Computed values

- H_i beneath the ferromagnetic Ni(100) surface, 1.8 H atoms/nm², most stable site up to 2.15 Å deep: rev-vdW-DF2 ν_min(H) (lowest of 3 modes, fixed host) 740 cm⁻¹, H local vibrational mode (LVM) frequency, middle of three, host frozen 797 cm⁻¹, H vib. freq. (fixed host, max. of 3 modes) 812 cm⁻¹